DFT results

Within DFT (LDA), TlGaBi2 (space group P4/mmm) (remark: doubtful) is found to have a Fermi velocity averaged over the Fermi surface of 6.295 10⁵ m/s.

AuCu (space group Pm-3m, cubic) was studied in DFT-PBE (remark: doubtful), where its Fermi velocity averaged over the Fermi surface equals 10.14 10⁵ m/s.

ZrMoN2 (space group P-3m1, trigonal) was studied in DFT-PBEsol, where its Fermi velocity averaged over the Fermi surface equals 3.472 10⁵ m/s.

Ca2GaPb (space group Amm2, orthorhombic) (cell parameters taken from Ca2GaSn) was studied in rev-vdW-DF2, where its Fermi velocity averaged over the Fermi surface equals 4.198 10⁵ m/s.

niobium carbide (space group P63/mmc, hexagonal) was studied in DFT-PBE (remark: doubtful), where its Fermi velocity averaged over the Fermi surface equals 4.443 10⁵ m/s.

Within vdW-DF-cx, Ru (space group P63/mmc) is found to have a Fermi velocity averaged over the Fermi surface of 5.161 10⁵ m/s.

CdAg (space group Pm-3m) was studied in DFT-PBEsol (remark: doubtful), where its Fermi velocity averaged over the Fermi surface equals 14.61 10⁵ m/s.

GaAl (space group Aem2) was studied in DFT-PBE (remark: doubtful), where its Fermi velocity averaged over the Fermi surface equals 6.962 10⁵ m/s.

TaVN2 (space group P4/mmm, tetragonal) was studied in DFT-PBE, where its Fermi velocity averaged over the Fermi surface equals 4.744 10⁵ m/s.

Within PBE+D3(BJ), platinum diphosphide (space group P-3m1, trigonal) (remark: doubtful) is found to have a Fermi velocity averaged over the Fermi surface of 9.153 10⁵ m/s.

HfN (space group P63/mmc) was studied in DFT-r2SCAN (remark: doubtful), where its Fermi velocity averaged over the Fermi surface equals 5.103 10⁵ m/s.

Within PBE+SOC, Ti3Zn (space group Pm-3m, cubic) (remark: doubtful) is found to have a Fermi velocity averaged over the Fermi surface of 1.903 10⁵ m/s.

FeCoPtNi (space group Pmmm, orthorhombic) (uniaxially strained by -2% along [010]) was studied in DFT (LDA) (remark: doubtful), where its Fermi velocity averaged over the Fermi surface equals 3.291 10⁵ m/s.

TaNbAsP (space group Imm2, orthorhombic) ((001)-plane biaxial strain: -0.75%) was studied in vdW-DF, where its Fermi velocity averaged over the Fermi surface equals 3.252 10⁵ m/s.

HgInO2 (space group P4mm, tetragonal) (cell parameters taken from AuInO2) was studied in PBE+D3 (remark: doubtful), where its Fermi velocity averaged over the Fermi surface equals 4.740 10⁵ m/s.

Within LDA (VWN), TaCo2Ag (space group P4/mmm, tetragonal) is found to have a Fermi velocity averaged over the Fermi surface of 4.163 10⁵ m/s.